Calculated properties

crystal & symmetry & system & functional & remark & result \\
\hline
clean, adatom-reconstructed silicon(111)-2×2 surface & - & band of the antisymmetric deformation of CH3 bonded to Si (2 modes per cell) at the reacting site after the step SiH3CH3(g) → SiH2CH3* + H* (at an adatom and the nearest rest atom (bare Si and bare Si)), slab model with a cell area of 1.5 nm² & rev-vdW-DF2 & not checked against measurements; the product may have lower forms & absolute IR intensity A per cell (E-field perpendicular to the surface) 0.0 km/mol \\
amorphous InGaZnO4 & - & reaction Ga-O + CH3OH → Ga-OCH3 + H-O of one molecule with one Ga-O bond, at one 2.01 Å bond picked as typical, with the attacked Ga bonded to 5 O, and the leaving O to 2 Ga and 2 Zn at angles of 89°, 106° and 126° to the bond & r2SCAN on r2SCAN+rVV10 geometries & the same calculation in r2SCAN+rVV10 missed its lab check on reaction energies; a learned potential made the glass; other bonds change too; the search is unsure in glasses with a metal; the molecule falls apart with no barrier; includes a lasting rearrangement of the glass & product-state energy with the free molecule plus empty glass as the zero of energy (negative = more stable) 1.87 eV \\
SiH$_{2}$F/ZrSi$_{2}$(021) (c < a < b setting, Si-terminated) & - & - & rev-vdW-DF2 & this method missed its lab check & formation energy taking HF(g), SiH$_{4}$(g) and H$_{2}$(g) as reference states -2.18 eV \\
scandium-doped HfO$_{2}$ in the polar Pca2_1 phase, Sc on 6.25% of cation sites with compensating V_O on 1.56% of O sites & - & (001) epitaxial film, biaxial strain of +3%, alloy modelled by one Hf$_{30}$Sc$_{2}$O$_{63}$ SQS, spatially uniform switching by oxygen transit through the metal planes, via Pbcm & HSE06 on r2SCAN+rVV10 geometries & - & theoretical band gap E$_{g}$ (at the transition state) 4.60 eV \\
normal spinel MgAl$_{2}$O$_{4}$ & - & aluminum-site palladium & G0W0@r2SCAN + r2SCAN relaxation energies & less sure for a partly filled d or f shell; an unsure finite-size correction; the host's gap may be too narrow; not converged with the cell's size; not checked against measurements & transition level ε(2-/3-) measured from the VBM 7.33 eV \\
solid Cr(C8H11)2 (C8H11 has SMILES CC1(C)C=C[CH-]C=C1) & - & crystal of discrete molecules, P212121, 4 f.u. per primitive cell & r2SCAN+rVV10//rev-vdW-DF2 & the same calculation in rev-vdW-DF2 missed its lab check on differences between like compounds & electronic energy change on sublimation (no vibrational terms) 97.6 kJ mol⁻¹; latent heat of sublimation at 298 K, estimated by subtracting 2RT from the static energy 92.7 kJ mol⁻¹ \\
alpha-Al2O3 & R-3c & Si on Al's site, net spin 1 μB at charge -2 and 0 μB at charge -3 & DFT-r2SCAN & one charge would lose its carrier to a band; such energies were too low in their lab check & vertical electron photoionization energy of the defect in charge state -3 2.56 eV; photon energy of vertical emission on hole capture at charge -3, if radiative 4.59 eV \\
TaC & Fm-3m & dissolved Sb, rich limits set by the pure elements or spontaneous vacancies, ignoring other compounds & RPBE on r2SCAN geometries & not checked against measurements & activation energy for interstitial diffusion at equilibrium under Ta-rich conditions, referenced to the most stable site 11.70 eV; activation energy for interstitial diffusion at equilibrium under C-rich conditions, referenced to the most stable site 12.11 eV \\
rhombohedral LaAlO3 & R-3c & interstitial Be, in the lowest form on its migration path & DFT-PBEsol & rough, as the host's stress is far from linear; a rival form or path lies close; not checked against measurements & relaxation volume for q = +2, E$_{F}$ at the VBM 11.4 Å3; relaxation volume in charge state +2 with the Fermi level at the conduction band minimum 9.1 Å3 \\
clean W(110) & - & C atom (bonded to 2 H and 2 C) of intact adsorbed butanal, surface concentration Γ = 0.88 nm⁻² & PBEsol ΔSCF on r2SCAN+rVV10 geometries & not checked against measurements & core-level C 1s binding-energy shift (relative to C bonded to 2 H and 2 C in gaseous butanal, 1.52 and 1.52 Å from its heavy neighbours, after adding the adsorbate-free surface's work function) -1.00 eV \\
amorphous Ga2O3 & - & Ga atom (bonded to 5 O; 2.51 Å from the defect) at interstitial H (charge +1; as a hydroxyl; nearest metals Ga at 2.3 Å, Ga at 2.4 Å, Ga at 2.4 Å, Ga at 2.5 Å and Ga at 2.9 Å) & DFT-r2SCAN & not checked against measurements; a learned potential made the glass; without the cell's charged background, about 0.2 eV higher per unit of positive charge; with the core hole its sign may differ & initial-state Ga 1s core-level binding energy shift relative to the Ga average in the defect-free film -0.02 eV; Ga 1s binding energy shift without final-state effects, relative to the same atom in the absence of the defect 0.32 eV \\
Ge4Se3S & P-1 & Si on S's site, an ordered alloy & DFT-HSE06 & a charge may not be stable & transition level ε(2+/0) measured from the VBM 0.27 eV; transition level ε(2+/0) measured down from the CBM 1.19 eV \\
clean NiO(100) surface & - & top Ni atom (originally bonded to 5 O) carrying 2 Cl and 1 TMEDA (the surface has 2 H on its O atoms; TMEDA = tetramethylethylenediamine), in-plane supercell area: 1.38 nm2 & r2SCAN+rVV10 & - & Bader charge of the Ni atom 1.05 e; total Bader charge on the ligands -1.08 e; outward shift of the Ni atom 1.90 Å; shortest nickel–surface bond length 1.89 Å; number of surface atoms still bonded to the Ni atom 1 \\
isolated Cr atom on suspended defect-free single-layer 2H-WSe$_{2}$, strained 4% biaxially in tension & - & at the top of the penetration barrier & r2SCAN+rVV10 & the top is a crossing of two electronic states & deformation energy of the sheet 3.01 eV \\
hydroxylated MgO(111), with 13.1 bridging OH per nm² & - & Zn atom (bonded to 2 C, and to O of the surface) of intact adsorbed ZnEt2, coverage 1.09 per nm² & r2SCAN ΔSCF on r2SCAN+rVV10 geometries & not checked against measurements & Zn 2p3/2 core-level shift vs. Zn bonded to 2 C in gas-phase diethylzinc -3.70 eV; initial-state part of the Zn 2p3/2 shift (relative to Zn bonded to 2 C in gaseous ZnEt2) -2.77 eV; final-state (screening) part of the Zn 2p3/2 shift (relative to Zn bonded to 2 C in gaseous ZnEt2) -0.93 eV \\
wurtzite GaN containing 16.7 at.% indium relative to total cations & - & (0001) film with ε$_{xx}$ = ε$_{yy}$ = +1% in the film plane, one Ga$_{40}$In$_{8}$N$_{48}$ SQS supercell, all dipoles reversed together via the layered hexagonal structure & HSE06 on r2SCAN+rVV10 geometries & - & theoretical band gap E$_{g}$ (at the transition state) 2.66 eV \\
wurtzite AlN & P6$_{3}$mc, #186 & aluminum-site beryllium next to a nitrogen vacancy, charge state +1, Cs symmetry & DFT-r2SCAN & - & average Be–N bond length over 3 bonds to the defect Be 1.709 Å; total spin moment m$_{spin}$ 1 Bohr magnetons \\
clean Mo(110) & - & band of the B-Cl stretch of Cl bonded to B and Mo (mixed with the symmetric Mo-B stretch of B bonded to two Cl and three Mo; one mode per cell) at the reacting site after the step BCl3 → BCl2* + Cl*, slab model with a cell area of 1.1 nm² & DFT-PBEsol & such values missed their lab check in r2SCAN+rVV10; the product may have lower forms & harmonic vibrational frequency 649 cm⁻¹ \\
sphalerite-type CdTe & - & cadmium-site indium, energetically preferred configuration in each charge state & DFT-r2SCAN & not checked against measurements & relaxation volume for q = +1, E$_{F}$ at the VBM 7.0 Å3; relaxation volume in charge state +1 with the Fermi level at the conduction band minimum 19.7 Å3; slope of defect formation energy vs. (001) biaxial tensile strain, charge state +1, Fermi level at VBM -11 meV/%; linear coefficient of E$_{f}$(ε) for uniaxial stress in the [110] direction, ε > 0 in tension, charge state +1, ε$_{F}$ at the VBM -6 meV/% \\
Ti–O bond cleavage in TiF$_{3}$-OTi(OH)$_{3}$ (a cluster model of TiO$_{2}$) by HCl in aqueous solution & - & 3 extra explicit H2O, [preassociated etchant] = 1 M, via initial coordination of the entering group to the metal & PBE0-D3(BJ)/SMD//B3LYP-D4 & this method missed its lab check; the metal has fewer neighbors than in many solids, so may react far more easily than its film; the metal may hold too few waters; ωB97M-V's barriers on metals are below measured ones; forms with a further bridge, which can be much lower, were left out & log10 of the per-bond transition state theory rate in s⁻¹ at 25 °C with 1 M preformed etchant complex 2.6 \\
Ti$_{2}$N & P4$_{2}$/mnm, #136 & bound B–vacancy pair, with the vacancy on the Ti site,, B coordinated by 1 N, vacancy formation energy included, referenced to α-rhombohedral B and elemental Ti & PBEsol on rescaled r2SCAN geometries & not checked against measurements & E$_{sol}$ (no ZPE) 4.21 eV \\
α-Ge & - & tin at a substitutional site next to lithium in an interstitial position, +1 charge state, lattice parameters fixed at experimental values & DFT-r2SCAN & - & average partial charge from Bader analysis of 2 germanium atoms 2.2 Å away from the defect center -0.23 e; average partial charge from Bader analysis of 4 germanium atoms 3.2 Å away from the defect center -0.06 e; average partial charge from Bader analysis of 4 germanium atoms 3.6 Å away from the defect center -0.12 e; Bader charge of one Ge atom 4.3 Å from the defect center -0.06 e; average partial charge from Bader analysis of 3 germanium atoms 5.1 Å away from the defect center 0.01 e; Bader charge of one Ge atom 5.9 Å from the defect center 0.03 e \\
SiO$_{2}$ on Si$_{0.5}$Ge$_{0.5}$(001) pseudomorphic to Si & - & Si dangling bond (backed by two Si and one Ge, a centre of the Pb family) near the interface, 0.9 Å into the Si0.5Ge0.5 from interface 1, total charge 0, reaction: Si• + HCl → Si-Cl + H & LC-ωPBE & one path at one site in one model; a route with other bond changes is lower; the released atom ends up bonded, not free; the products have a lower arrangement; not checked against measurements & reverse energy barrier 1.11 eV \\
atomic hydrogen on Ru(0001) at a preadsorbed hfac coverage of 1.9 nm⁻² & - & 1.59 nm² cell, hfac: hexafluoroacetylacetonate & optB88-vdW//rev-vdW-DF2 & the same calculation in rev-vdW-DF2 missed its lab check on clean surfaces; the clean surface's cell may differ in width & adsorption energy difference from the bare surface (positive if weaker) -0.04 eV \\
the aqueous cleavage of the Si-O bond of Si(OSiH3)(OH)2-OH (a cluster model of SiO2) by water (helped by H3PO4) & - & 3 further explicit waters, etchant at 1 mol/L, associative path & ωB97M-V/C-PCM//B3LYP-D4 & this method missed its lab check & relative Gibbs energy of the pre-reactive complex (25 °C, separated reactants as zero) 15.7 kJ mol⁻¹; G(adduct intermediate) − G(separated reactants) at 25 °C 88.8 kJ mol⁻¹; relative free energy of the product complex (PC) at 25 °C, with the sum of the isolated reactants set to zero 21.4 kJ mol⁻¹ \\
elementary step Si$_{3}$H$_{8}$* → SiH$_{3}$SiH$_{2}$* + SiH$_{3}$* on the Si-terminated tetragonal MoSi$_{2}$(112) slab bearing 6.5 Br per nm² & - & periodic surface cell of 1.24 square nanometres & RPBE//rev-vdW-DF2 & the surface itself rearranges; the layer rearranges into a higher form than its reference, and a lower one may exist; the layer has a lower arrangement that the search missed; the barrier may be too high, as the path starts above the reactants' lowest state & transition-state energy relative to the separately adsorbed products 1.62 eV \\
rutile SnO$_{2}$ & P4$_{2}$/mnm, #136 & Ar$_\text{i}$ migration, path: the lowest for long-range travel along one line, charge 0 & DFT-r2SCAN & not checked against measurements & ΔP$_{min}$, lowest principal value of the transition-state elastic dipole tensor less the orientational average of the ground-state one (P > 0 for expansion) -0.6 eV; second-largest eigenvalue of the migration dipole tensor P$_{sad}$ − ⟨P$_{gs}$⟩, ground state averaged over its orientations, positive sign for dilation 1.1 eV; largest principal value of the saddle-point elastic dipole tensor relative to the orientationally averaged ground-state dipole tensor (positive for lattice expansion) 3.9 eV \\
zircon-type HfSiO$_{4}$ & - & hafnium-site zinc, M$_{tot}$ = 1 μ_B at q = +1, M$_{tot}$ = 0 μ_B at q = 0 & DFT-HSE06 & the same atoms are lower as another defect; from an extrapolated curve; such values missed their lab check & ΔE$_{rel}$ at q = +1, initial geometry q = 0 1.17 eV; HR factor, q = +1, starting at the q = 0 geometry 36 \\
MgZnSe$_{2}$ & P$\bar{4}$m2, #115 & magnesium-site carbon, alloy with ordered site occupancies, growth conditions best suited to forming the defect, μ_C − μ_C(elemental) = 0 eV, μ_Mg − μ_Mg(elemental) = -2.88 eV & r2SCAN+rVV10 with HSE06 band edges & an unsure finite-size correction; not checked against measurements & energy of formation for net charge -3 with the electron chemical potential at the VBM 12.82 eV \\
Si–O scission in Si(OH)$_{3}$-OH by H$_{3}$PO$_{4}$(aq) & - & associative attack at 1 molar etchant, with 2 more water molecules included explicitly & LC-ωPBE-D3(BJ)/SMD//B3LYP-D4 & this method missed its lab check; the change with temperature is unreliable & log₁₀(k$_{TST}$/s⁻¹) per bond (80 °C, [etchant] = 1 M) 3.6; log₁₀(k$_{TST}$/s⁻¹) per bond (160 °C, [etchant] = 1 M) 3.4 \\
amorphous In-Ga-Zn oxide (In:Ga:Zn = 3:2:1) & - & O atom (bonded to 2 In, 1 Ga and 1 Zn; 3.94 Å from the defect) at an O vacancy holding one H (charge +1; as H on metal; the missing O was bonded to 2 In, 1 Ga and 1 Zn; nearest metals Ga at 1.8 Å, Zn at 2.1 Å, In at 2.2 Å, In at 2.5 Å and In at 3.4 Å) & HSE06 on r2SCAN geometries & such values missed their lab check; a learned potential made the glass & ¹⁷O quadrupole coupling C_Q (eQV_zz/h) -3.86 MHz \\
bare (111) surface of cubic bixbyite In$_{2}$O$_{3}$ & - & F atom (bonded to 3 In of the surface) of reacted ClF3 (split into ClF2 (on In and O) and F (on In)), surface concentration Γ = 0.56 nm⁻² & r2SCAN ΔSCF on r2SCAN+rVV10 geometries & not checked against measurements; other products may be lower & F 1s BE shift from the 3-atom average of F bonded to Cl in gas-phase ClF$_{3}$ -3.50 eV; initial-state effect on the fluorine 1s binding-energy shift with respect to F bound to Cl in gas-phase ClF$_{3}$, an average over 3 such atoms -1.91 eV; final-state (screening) contribution to the F 1s binding-energy shift relative to F bonded to Cl in gaseous ClF$_{3}$, averaged over 3 such atoms -1.59 eV \\